First-principles data

Within r2SCAN, Cr₂RuIr₉ (P4/mmm, No. 123) is found to have a formation enthalpy of -0.17 eV/atom.